We ran rev-vdW-DF2 on a neutral As vacancy in SrRu2GeAs in I4mm (25-atom cell, from the pure elements) (remark: doubtful: it includes the strain energy of another functional's geometry) and found that its defect formation energy is 4.05 eV.
When V_Se (q = 0) (6-fold site) in Sb₂Se in #164 (36-atom cell, Se-rich) is calculated with SevenNet-l3i5+D3(BJ) (machine-learned potential), the defect formation energy is 1.81 eV.
When a neutral Cd vacancy (site 2 of 2) in Cd2Zn5S6Te in R3m (42-atom cell, from the pure elements) is calculated with r2SCAN+D3(BJ), the defect formation energy is 3.62 eV.
When a neutral W vacancy in NbW2ReSe8 in Imm2 (24-atom cell, from the pure elements) is calculated with DFT (LDA) (remark: doubtful: it includes the strain energy of another functional's geometry), the defect formation energy is 4.70 eV.
We ran DFT-PBEsol on Cu_S (q = 0) (6-fold site) in CuNb₂CS₂ in #156 (24-atom cell, from the pure elements) and found that its defect formation energy is 2.76 eV.
We ran DFT-PBEsol on a neutral Al-on-Cu antisite in RuCuAl4 in P4/mmm (under +0.75% of biaxial strain in the (001) plane, 24-atom cell, from the pure elements) (remark: doubtful) and found that its defect formation energy is 0.80 eV.
We ran DFT-HSE06 on Si_In (q = 0) in InZr₄SiC₂ in #187 (32-atom cell, from the pure elements) (remark: doubtful: it includes the strain energy of another functional's geometry) and found that its defect formation energy is 0.37 eV.
When Te_Y (q = 0) (next to 3 Se and 3 Te) in Y₈PTe₄Se₃ in #166 (32-atom cell, from the pure elements) is calculated with r2SCAN+SOC (remark: doubtful: it includes the strain energy of another functional's geometry), the defect formation energy is 2.38 eV.
When V_Se (q = 0) (site 3 of 3) in Zn₃HgSe₃Te in #156 (32-atom cell, from the pure elements) is calculated with DFT (LDA) (remark: doubtful: it includes the strain energy of another functional's geometry), the defect formation energy is 4.22 eV.
We ran SG4 on V_Mg (q = 0) in Zr₄Mg₃ in #176 (28-atom cell, Zr-rich) and found that its defect formation energy is 1.92 eV.
We ran DFT-HSE06 on Hg_Rh (q = 0) in Hg₂Rh in #123 (24-atom cell, Rh-rich) (remark: doubtful: it includes the strain energy of another functional's geometry) and found that its defect formation energy is 1.21 eV.
When V_Cu (q = 0) in Cu₄PtNb in #216 (24-atom cell, from the pure elements) is calculated with PET-OMAD-S (machine-learned potential), the defect formation energy is 0.78 eV.
When V_S (q = 0) in Co₂FeS₄ in #141 (28-atom cell, from the pure elements) is calculated with AM05 (remark: doubtful: it includes the strain energy of another functional's geometry), the defect formation energy is 3.39 eV.
We ran DFT-r2SCAN on a neutral As-on-Ni antisite in SrNi2As2O8 in R-3 (52-atom cell, from the pure elements) and found that its defect formation energy is 4.12 eV.
We ran DFT-HSE06 on Asᵢ (q = 0) in ferric arsenate (FeAsO₄) in #5 (24-atom cell, from the pure elements) (remark: doubtful: it includes the strain energy of another functional's geometry) and found that its defect formation energy is 2.24 eV.
We ran optB88-vdW on a neutral Cd vacancy in CdHg3S2Te2 in R3m (32-atom cell, from the pure elements) (remark: doubtful: it includes the strain energy of another functional's geometry) and found that its defect formation energy is 1.00 eV.
We ran DFT-r2SCAN on V_Ag (q = 0) in AgS₂ in #205 (24-atom cell, S-rich) and found that its defect formation energy is 0.63 eV.
When a neutral Cs-on-Sr antisite in Cs2SrMgBi2 in P-4m2 (24-atom cell, from the pure elements) is calculated with DFT-PBEsol, the defect formation energy is 2.63 eV.
When a neutral K vacancy in K2RuBr6 in C2/m (36-atom cell, from the pure elements) is calculated with DFT-r2SCAN, the defect formation energy is 4.37 eV.
We ran DFT-r2SCAN on a neutral Mg-on-Co antisite (next to 6 Co, 3 Mg and 5 Ti) in MgTi3Co4 in R-3m (32-atom cell, from the pure elements) (remark: doubtful: it includes the strain energy of another functional's geometry) and found that its defect formation energy is 2.43 eV.
We ran r2SCAN+D3(BJ)-ATM on V_O (q = 0) (site 4 of 10) in Ti₃HfMg₂O₁₀ in #8 (48-atom cell, from the pure elements) (remark: doubtful: it includes the strain energy of another functional's geometry) and found that its defect formation energy is 6.32 eV.
When V_Ta (q = 0) (next to 8 Ta) in Nb₃Ta₁₀ in #2 (26-atom cell, Ta-rich) is calculated with DFT-HSE06 (remark: doubtful: it includes the strain energy of another functional's geometry), the defect formation energy is 2.99 eV.
We ran DFT-r2SCAN on V_In (q = 0) (site 2 of 3) in Ga₅In₃P₇As in #8 (32-atom cell, from the pure elements) and found that its defect formation energy is 4.26 eV.
We ran SevenNet-0 (machine-learned potential) on V_S (q = 0) (site 1 of 7) in Re₂Mo₂S₇Se in #6 (24-atom cell, from the pure elements) (remark: doubtful: it includes the strain energy of another functional's geometry) and found that its defect formation energy is 1.86 eV.
We ran PBEsol+D3(BJ) on V_K (q = 0) (next to 2 F and 4 H) in K₄H₃F in #139 (32-atom cell, from the pure elements) (remark: doubtful: it includes the strain energy of another functional's geometry) and found that its defect formation energy is 3.49 eV.
We ran MACE-MPA-0+D3(BJ) (machine-learned potential) on V_Se (q = 0) (site 3 of 7) in SnHf₃SSe₇ in #156 (36-atom cell, from the pure elements) and found that its defect formation energy is 3.21 eV.
We ran SCAN+rVV10 on V_Te (q = 0) (site 1 of 3) in Ge₆SSe₂Te₃ in #1 (24-atom cell, from the pure elements) (remark: doubtful: it includes the strain energy of another functional's geometry) and found that its defect formation energy is 2.33 eV.
We ran DFT-PBEsol on a neutral Nb-on-Zr antisite (site 1 of 2) in Zr4NbN5 in R-3m (30-atom cell, from the pure elements) and found that its defect formation energy is 1.45 eV.
When V_Te (q = 0) in strontium tellurate (SrTeO₄) in #88 (24-atom cell, from the pure elements) is calculated with PET-OMat-S (machine-learned potential), the defect formation energy is 11.85 eV.
We ran DFT-PBEsol on a neutral Co-on-Ta antisite in TaCoSi in Pnma (24-atom cell, from the pure elements) and found that its defect formation energy is 2.09 eV.
When V_As (q = 0) (next to 3 Al and 1 Ga) in AlGa₂B₂As₅ in #160 (30-atom cell, from the pure elements) is calculated with MACE-MPA-0 (machine-learned potential), the defect formation energy is 1.89 eV.
When V_Zr (q = 0) in ZrSHCl in #160 (28-atom cell, from the pure elements) is calculated with rev-vdW-DF2, the defect formation energy is 6.14 eV.